Calculated properties

According to DFT (r2SCAN), SrAl2Sb2O7 (space group R32) has an Al quadrupolar coupling constant CQ (absolute value) of 1.62 MHz, a highest Al NQR frequency of 0.487 MHz, a main component Vzz of the EFG tensor at Sb of -34.6 ×10²¹ V/m², an electric field gradient asymmetry η at the antimony nucleus of 0.00, a Sb quadrupolar coupling constant CQ (absolute value) of 454 MHz and a highest Sb NQR frequency of 136 MHz.

According to r2SCAN shifted to the HSE06 gap, ScYBaO4 (space group No. 62) has a static index of refraction (electronic only) of 1.97, an electronic contribution to the dielectric constant of 3.88, a real part of the complex refractive index at 589 nm of 2.01, a double refraction at long wavelengths of 0.009, a 589 nm birefringence of 0.010 and a V-number of 40.

According to DFT (r2SCAN), CsCl-type CoTi has an absorptive part of the interband relative permittivity at 0.5 eV of 28, an absorptive part of the interband relative permittivity at 0.75 eV of 23, an absorptive part of the interband relative permittivity at 1 eV of 9.0, an absorptive part of the interband relative permittivity at 1.25 eV of 9.7, an absorptive part of the interband relative permittivity at 1.5 eV of 13 and an absorptive part of the interband relative permittivity at 2 eV of 18.

According to DFT (r2SCAN), In2Ag4Sr3 (space group No. 12) has a shortest Ag–In distance of 2.82 angstrom and a shortest Sr–Ag distance of 3.25 angstrom.

At the r2SCAN+rVV10 level, In4GeSb2Po (space group No. 121) shows a ΔHf of -0.2 eV per atom.

According to r2SCAN+U shifted to the HSE06 gap, V4SrO8 (space group No. 12) has a calculated onset–gap separation (E_onset − E_gap) of 0.00 eV, a direct-transition absorption onset at α = 10 × 10⁴ cm⁻¹ of 1.86 eV, a linear absorption coefficient (direct transitions, 589 nm) of 12 per μm and an ideal PCE at 0.5 μm absorber thickness (direct transitions only) of 27.9 %.

According to DFT (r2SCAN), NbCu2NdSr2O8 (space group No. 140) has a bulk elastic modulus of 144 GPa.

According to r2SCAN+U, SrFe2Se4O12 (space group No. 10) has an effective electron mass m*e (∥ [10−1]) of 24 m_0, an effective electron mass m*e (∥ [101]) of 32 m_0 and an electron effective mass along b of 36 m_0.